Simulation summary

Crystal, System, Theory, Remark, Result
Y-doped rutile TiO₂ with 1 Y replacing Ti and 1 interstitial Li per 8 formula units, "stress-free P1 structure, lowest-energy arrangement identified", DFT-LDA, not checked against measurements, computed band-gap energy 2.3 eV
polar o-Hf₀.₅Zr₀.₅O₂ with 3.12% of the cations replaced by Mg and 1.56% of the O sites left vacant as compensation, "(111) thin film, in-plane biaxial strain -3%, one Zr₁₆Hf₁₅MgO₆₃ quasirandom supercell, homogeneous ferroelectric switching with the path passing through the tetragonal polymorph", HSE06 on r²SCAN+rVV10 geometries, "the tetragonal structure is no minimum here, so the path may pass by others", computed band-gap energy (at the transition state) 5.3 eV
Pca2₁ Hf₀.₅Zr₀.₅O₂ with In on 3.12% and Ta on 3.12% of the cation sites, "zero external stress, single Hf₁₅Zr₁₅InTaO₆₄ SQS cell, lowest-lying free (unconstrained) switching path found, 32-f.u. cell", HSE06 on r²SCAN+rVV10 geometries, -, computed band-gap energy (at the transition state) 5.6 eV
zinc-blende-type AlN alloyed with Y at a cation fraction of 4.17%, "fully relaxed, single Al₄₆Y₂N₄₈ SQS", GGA-PBEsol, the same calculation in HSE06 missed its lab check, computed band-gap energy (counting any defect levels) 3.0 eV
180° ferroelectric domain wall parallel to (010) in the polar orthorhombic (Pca2_1) phase of HfO₂, "with the tetragonal pattern reversed and the polar layers shifted by half a cell, at -3% biaxial strain across the polar axis", r²SCAN+rVV10, not checked against measurements, "computed band-gap energy (of a single domain, on the supercell's k-mesh) 4.9 eV; computed band-gap energy (with the walls, on the supercell's k-mesh) 4.2 eV; VBM energy measured from the VBM of a single domain 0.54 eV; conduction band edge relative to a single domain's -0.13 eV"
polar orthorhombic (Pca21) Hf₀.₅Zr₀.₅O₂, "(001) epitaxial film, +3% biaxial strain, alloy modeled by one Hf₁₆Zr₁₆O₆₄ SQS", HSE06 on r²SCAN+rVV10 geometries, not checked against measurements, computed band-gap energy 5.7 eV
Ca-substituted m-phase ZrO₂ (P21/c) with a Ca cation fraction of 3.12% and a compensating O-vacancy fraction of 1.56%, "epitaxially strained to the (001) plane of the polar phase at -1% biaxial strain, in its own lowest-energy orientation, single Zr₃₁CaO₆₃ SQS", GGA-PBEsol, not checked against measurements, computed band-gap energy (counting any defect levels) 3.7 eV
dual cation-doped m-HfO₂ (P21/c) with Y on 6.25% and Ti on 3.12% of cation sites and charge-compensating vacancies on 1.56% of O sites, "fully relaxed, single Hf₂₉Y₂TiO₆₃ SQS", r²SCAN, not checked against measurements, computed band-gap energy (counting any defect levels) 3.0 eV
dual cation-doped m-ZrO₂ (P21/c) with Gd on 6.25% and Ge on 3.12% of cation sites and charge-compensating vacancies on 1.56% of O sites, "fully relaxed, single Zr₂₉Gd₂GeO₆₃ SQS", HSE, not checked against measurements; 4f levels left out, computed band-gap energy (counting any defect levels) 5.3 eV
tetragonal HfO₂ (P42/nmc) in which yttrium takes 12.5% of the metal sites by successively filling neighboring metal planes normal to the polar phase's c axis and is compensated by vacancies at 3.12% of the oxygen positions, fully relaxed Hf₂₈Y₄O₆₂ supercell, HSE, "not checked against measurements; the tetragonal cell is distorted, and is tetragonal only on average", computed band-gap energy (counting any defect levels) 6.0 eV
wz-ZnO with 4.17% of the O sites vacant and no compensating defects, fully relaxed Zn₄₈O₄₆ supercell, HSE06 on r²SCAN+rVV10 geometries, this method missed its lab check, computed band-gap energy (counting any defect levels) 2.8 eV
Al-substituted m-phase HfO₂ (P21/c) with an Al cation fraction of 6.25% and a compensating O-vacancy fraction of 1.56%, "epitaxially strained to the (001) plane of the polar phase at 0% biaxial strain, in its own lowest-energy orientation, single Hf₃₀Al₂O₆₃ SQS", HSE06 on r²SCAN+rVV10 geometries, not checked against measurements, computed band-gap energy (counting any defect levels) 5.7 eV
anatase cell of 12 TiO₂ units in which scandium replaces 2 of the titanium atoms and 1 oxygen atom is missing, "stress-free P1 structure, lowest-energy arrangement identified", HSE06 on r²SCAN+rVV10 geometries, not checked against measurements, computed band-gap energy 4.3 eV
"magnesium and tantalum co-doped AlN, hexagonal BN-like polymorph with planarity enforced, 25% and 12.5% of cation sites respectively", "in-plane cell vectors of the wurtzite phase's (0001) plane scaled by 0% biaxial strain, one special quasi-random Al₃₀Mg₁₂Ta₆N₄₈ cell", r²SCAN, the same calculation in HSE06 missed its lab check, computed band-gap energy (counting any defect levels) 0.9 eV
Ba-doped tetragonal (P42/nmc) Hf₀.₂₅Zr₀.₇₅O₂ with Ba on 6.25% of cation sites and compensating vacancies on 3.12% of O sites, "fully relaxed, single Zr₂₃Hf₇Ba₂O₆₂ SQS", HSE, "not checked against measurements; the tetragonal cell is distorted, and is tetragonal only on average", computed band-gap energy (counting any defect levels) 5.6 eV
non-polar orthorhombic (Pbcn) Hf0.5Zr0.5O2 with Lu on 6.25% of the cation sites and compensating vacancies on 1.56% of the O sites, "stress-free, one quasi-random Hf15Zr15Lu2O63 cell", GGA-PBEsol, not checked against measurements, computed band-gap energy (counting any defect levels) 3.7 eV
"hexagonal wurtzite GaN containing scandium on 41.7% of cation sites, arranged as whole columns along [0001]", "stress-free conditions, Ga₂₈Sc₂₀N₄₈ computational cell, 48 formula units reversing polarization by the lowest-barrier unconstrained path located", HSE06 on r²SCAN+rVV10 geometries, -, computed band-gap energy (at the transition state) 3.4 eV
"Sn-doped t-ZrO₂ (P42/nmc) with 3.12% cation substitution and 3.12% of O sites vacant, the vacancies left uncompensated", "fully relaxed, single Zr₃₁SnO₆₂ SQS", HSE, not checked against measurements, computed band-gap energy (counting any defect levels) 2.3 eV
"calcium and silicon co-doped GaN, hexagonal BN-like polymorph with planarity enforced, 25% and 25% of cation sites respectively", "fully relaxed, single Ga₂₄Ca₁₂Si₁₂N₄₈ SQS", DFT-LDA, the same calculation in HSE06 missed its lab check, computed band-gap energy (counting any defect levels) 1.2 eV
Ti-substituted wurtzite ZnO (cation-site fraction 2.08%) with compensating cation vacancies (cation-site fraction 2.08%), "zero external stress, single Zn₄₆TiO₄₈ SQS cell, lowest-lying free (unconstrained) switching path found, 48-f.u. cell", HSE06 on r²SCAN+rVV10 geometries, -, computed band-gap energy (at the transition state) 2.5 eV
SrHfO₃ perovskite (2 Al_Hf + 1 O vacancy per 8 f.u.), "lowest arrangement found, stress-free, space group Amm2", HSE06 on r²SCAN+rVV10 geometries, not checked against measurements, computed band-gap energy 4.9 eV
BaTiO₃ perovskite (2 Nb_Ti + 1 Ba vacancy per 8 f.u.), "most stable ordering identified (Cm), optimized at zero stress", HSE06 on r²SCAN+rVV10 geometries, not checked against measurements, computed band-gap energy 3.3 eV
Er-doped tetragonal (P42/nmc) ZrO₂ with Er on 6.25% of cation sites and compensating vacancies on 1.56% of O sites, "fully relaxed, single Zr₃₀Er₂O₆₃ SQS", HSE06 on r²SCAN+rVV10 geometries, not checked against measurements; 4f levels left out, computed band-gap energy (counting any defect levels) 5.6 eV
Pca2₁ HfO₂ with 6.25% Ce on the cation sites, "(111) film, +3% biaxial strain, one Hf₃₀Ce₂O₆₄ SQS, lowest-barrier unconstrained switching path found, 32 f.u.", HSE06 on r²SCAN+rVV10 geometries, -, computed band-gap energy (at the transition state) 4.1 eV
Pca2₁ ZrO₂ with Sc on 3.12% and Nb on 3.12% of the cation sites, "zero external stress, single Zr₃₀ScNbO₆₄ SQS cell, lowest-lying free (unconstrained) switching path found, 32-f.u. cell", HSE06 on r²SCAN+rVV10 geometries, -, computed band-gap energy (at the transition state) 4.9 eV
zinc blende GaN co-doped with 4.17% Zn and 4.17% Hf on the cation sites, "fully relaxed, single Ga₄₄Zn₂Hf₂N₄₈ SQS", r²SCAN+rVV10, the same calculation in HSE06 missed its lab check, computed band-gap energy (counting any defect levels) 1.6 eV
wz-AlN with a cation-site Sc concentration of 50%, "fully relaxed, single Al₂₄Sc₂₄N₄₈ SQS", HSE, this method missed its lab check, computed band-gap energy (counting any defect levels) 3.7 eV
wz-GaN with a cation-site La concentration of 16.7%, "(0001) film, +1% biaxial strain, one Ga₄₀La₈N₄₈ SQS, lowest-barrier unconstrained switching path found, 48 f.u.", HSE06 on r²SCAN+rVV10 geometries, -, computed band-gap energy (at the transition state) 2.4 eV
Pca2₁ HfO₂ with Y on 3.12% and Nb on 3.12% of the cation sites, "fully relaxed, single Hf₃₀YNbO₆₄ SQS", HSE06 on r²SCAN+rVV10 geometries, not checked against measurements, computed band-gap energy (counting any defect levels) 4.6 eV
wz-Al₀.₇₅Sc₀.₂₅N with a cation-site La concentration of 16.7%, "(0001) epitaxial film, +3% biaxial strain, alloy modeled by one Al₂₈Sc₁₂La₈N₄₈ SQS", DFT-LDA, the same calculation in HSE06 missed its lab check, computed band-gap energy (counting any defect levels) 2.0 eV
wz-GaN with a cation-site Y concentration of 16.7%, "(0001) epitaxial film, -1% biaxial strain, alloy modeled by one Ga₄₀Y₈N₄₈ SQS", r²SCAN, the same calculation in HSE06 missed its lab check, computed band-gap energy (counting any defect levels) 2.4 eV
perovskite (SrTiO₃)_4 cell with 1 H inserted interstitially and Ga occupying 1 of the Ti positions, "configuration: lowest-energy found, stress: none, space group: Pm", DFT-LDA, not checked against measurements, computed band-gap energy 1.8 eV